Computed values

a tetragonal AgMgGaTe3(110) slab (#81) (against: water) was studied in r²SCAN+rVV10, where its semilocal ionisation potential IP = E_vac − E_V equals 5.34 eV and its electron affinity χ from a semilocal functional equals 4.25 eV.